Calculated properties

| Crystal | Symmetry | Case | Functional | Calculated E_gap [eV] | experiment |
|---|---|---|---|---|---|
| Si5C | #187 | uniaxially strained by -3% along [1-100], zero transverse strain | HSE06 | 0.00 | - |
| ordered Ta0.5Nb0.5As0.5P0.5 | #44 | - | rSCAN | 0.00 | - |
| HfNbV4 | F-43m | - | HSE12s | 0.00 | - |
| Cs2PbBr4 | #12 | -2% isotropic strain within the (010) plane | HSE06 | 3.58 | - |
| ordered Mg0.5Cd0.5S | #115 | -2.4% isotropic strain within the (001) plane | B3LYP | 3.44 | - |
| zinc-blende BN | - | +2.4% (110) biaxial strain, out-of-plane dimension fixed | DD-r2SCANH | 6.37 | unstrained BN (zinc blende, F-43m): band gap 6.1 eV (indirect) |
| IF | P21/c | - | HSE06+D3(BJ) | 2.25 | - |
| TiRh2Al | I4/mmm | - | r2SCAN+SOC | 0.00 | - |
| Ca2Ag | #140 | - | HSE06 | 0.00 | - |
| Ba2AuSb | Fm-3m | - | SCAN | 0.87 | - |
| ZrTe2 | #166 | +1% isotropic strain within the (0001) plane | LDA | 0.00 | - |
| TiSnO4 | #119 | - | HSE06 | 3.93 | - |
| wurtsalt ZnZrN2 | - | - | HSE06 | 3.22 | - |
| w-AlN | - | uniaxial [0001] strain of +2% | MGGAC | 5.45 | unstrained AlN (wurtzite, P63mc): band gap 6.2 eV (298 K) |
| Sc2SiGeO7 | #8 | -0.75% isotropic strain within the (001) plane | MN12-SX | 6.73 | - |
| Ta2O5 | #59 | -0.8% isotropic strain within the (100) plane | PBEsol | 2.15 | unstrained Ta2O5 (phase not stated): band gap 3.9 eV |